Calculations on a (001) slab of ruthenium silicide (Ru2Si) in #12 (21.7 Å film) with r2SCAN+rVV10 (remark: doubtful: it includes the strain energy of another functional's geometry) yield a surface formation energy of 2.96 J m⁻².